DFT results

AlB5P6 (space group P-62m)
functional: rVV10
remark: without LO-TO splitting
ω_max(Γ): 974 cm-1